First-principles data

Compound; Symmetry; Method; Result
trigonal TiWC (titanium tungsten carbide); P3m1; r²SCAN+SOC; cell volume per atom 12 A^3/atom
cubic NbWMo2 intermetallic; Fm-3m; PBEsol; "DOS near E_F (about ±0.2 eV) 0.489 states/eV per atom; average Fermi velocity 6.954 10⁵ m/s; G_Hill 120.3 GPa; Young's modulus (Voigt–Reuss–Hill average) 313.9 GPa; C11 480.4 GPa; C12 161.5 GPa"